Computed values

Nb2MnSi6 in C222, #21 by PBEsol -> N(E) within ~0.2 eV of EF 0.254 states/eV per atom, spin polarization near the Fermi level -57.77 %, maximum atom-resolved spin moment 1.122 μB
LaCo3Pb2 in P6/mmm, #191, pressure: 3 GPa by PW91 (remark: doubtful) -> N(E) within ~0.2 eV of EF 0.602 states/eV per atom
tetragonal LaC2 in I4/mmm, +0.8% uniaxial strain along [001] by MACE-MPA-0 (machine-learned potential) (remark: without LO-TO splitting) -> highest-frequency Γ mode without LO–TO splitting 1658 cm-1
Sb2BiClI2 in Pmc2_1, #26 by LDA -> N(E) within ~0.4 eV of EF 0.206 states/eV per atom
ScCu2InO4 in P-3m1, #164, under biaxial strain of -1% in the (0001) plane by PBEsol -> lowest ω_opt(Γ) (< 0 if imaginary) 43.83 cm-1
LiCa2Mg in Fm-3m by PET-OMAD-S (machine-learned potential) -> volume 30 A^3/atom
antifluorite Li2Se in Fm-3m, #225 by vdW-DF-C09 -> calculated Eg^dir 3.414 eV
HfSiC2 in Cm, on the lattice of TiSiC2 by PBEsol (remark: doubtful) -> N(E) within ~0.4 eV of EF 0.064 states/eV per atom
YScTa2O8 in P2 by rSCAN -> calculated bandgap 4.7 eV
WMo3O12 in Pm, -1.2% uniaxial strain along [100] by PBEsol -> electron band mass 0.72 m_0
zircon-type ScPO4, +0.75% strain applied along the [110] axis by PBEsol -> calculated Eg^dir 4.933 eV
V3AlC2 in P6_3/mmc, #194, at the lattice parameters of Mo3AlC2 by PBEsol -> nearest-neighbor distance averaged over all atoms 2.195 angstrom, average distance from the V site to its first coordination shell 2.087 angstrom
monoclinic InSe, +1.5% strain applied along the [010] axis by PBE+D3 -> energy difference ΔE with respect to the unstrained lattice 0.894 meV per atom, σ_uniaxial (tensile > 0) 0.708 GPa
In4GaP3Sb2 in Cm, #8 by PET-OMat-S+D3(BJ) (machine-learned potential) -> bulk elastic modulus 54 GPa
BiSb3S3Te3 in R3m, #160 by PBE+D3(BJ) -> volume 28 A^3/atom
TaTiSi2 in Cmmm, #65 by PBE -> volume 15 A^3/atom